Computed values

crystal & space group & system & theory & remark & result & experiment \\
\hline
BiLi$_2$SbS$_4$ & Pmma, orthorhombic & superlattice with a 2 + 2 repeat & r²SCAN & - & average nearest-neighbor distance around Sb (CN = 6) 2.729 Å & - \\
CsRbBr2 & P4/mmm & 4 + 4 superlattice & GGA-PBE & - & mean atomic volume 39.6 Å³ per atom & - \\
WTaN$_2$ & P3m1, trigonal & - & PET-OMat-S (machine-learned potential) & - & formation energy per atom -0.42 eV atom⁻¹ & - \\
CsMgBr3 & P63/mmc & - & LAK & - & electron band mass 0.32 mₑ & - \\
InMnNiCu & P4/mmm, tetragonal & superlattice with a 2 + 2 repeat & GGA-PBEsol & - & density of electronic states g(E) within roughly 0.4 eV on either side of the Fermi level 0.555 states/eV per atom; DOS spin polarization near E$_F$ -28.08 %; max. atomic spin moment m$_s$ 3.549 μ_B & - \\
ordered Al$_{0.25}$In$_{0.25}$Ga$_{0.5}$Sb$_{0.25}$As$_{0.75}$ & R3m, rhombohedral & superlattice with a 1 + 1 repeat & SevenNet-0+D3(BJ) (machine-learned potential) & - & bulk modulus B$_0$ 54 GPa & - \\
tungsten disulphide (WS$_2$) & - & 2D slab & HSE & - & calculated E$_{gap}$ 2.39 eV & - \\
ZrSc$_2$As$_2$SeS & Pmmm, orthorhombic & superlattice with a 1 + 1 repeat & GGA-PBEsol & - & density of electronic states g(E) within roughly 0.4 eV on either side of the Fermi level 0.359 states/eV per atom & - \\
CoRhRuTa & Pmmm, orthorhombic & - & SevenNet-0 (machine-learned potential) & - & formation energy per atom -0.31 eV atom⁻¹ & - \\
Ta$_3$Sb & Pm$\bar{3}$n, cubic & - & GGA-PBE & - & calculated E$_{gap}$ 0.00 eV & band gap 0 eV (A15, a metal, no gap) \\
ordered Na$_{0.5}$Li$_{0.5}$Ti$_2$O$_3$ & P$\bar{3}$m1, trigonal & superlattice with a 1 + 1 repeat & SevenNet-l3i5 (machine-learned potential) & - & mean atomic volume 9.9 Å³ per atom & - \\
ordered In$_{0.5}$Ga$_{0.5}$S & - & 2D slab, 2L, θ = 180°, S atop In & LDA & doubtful & IP 6.42 eV & - \\
Sn$_3$HfSe$_4$S$_4$ & R3m, rhombohedral & superlattice with a 1 + 1 repeat & r²SCAN & - & mean atomic volume 25.3 Å³ per atom & - \\
NiPdGeSi & Pm, monoclinic & - & LDA & - & density of electronic states g(E) within roughly 0.4 eV on either side of the Fermi level 0.283 states/eV per atom & - \\
InAlAsSb & Pmm2 & - & PET-OMAD-S (machine-learned potential) & - & formation energy per atom -0.17 eV atom⁻¹ & - \\
ordered GaP$_{0.25}$As$_{0.25}$Sb$_{0.5}$ & Cm, monoclinic & - & rSCAN & doubtful: it includes the strain energy of another functional's geometry & formation energy per atom -0.31 eV atom⁻¹ & - \\